Computed values

r²SCAN run on Σ3 (111)[11̄0] symmetric tilt CSL boundary in CsCl-type RhAl with Al substituted by Co, replacing Al at the most compressed boundary site, coverage of one solute atom per 0.61 nm² (remark: not checked against measurements) finished: energy change on moving the solute from a substitutional site in bulk RhAl to the segregation site = 0.12 eV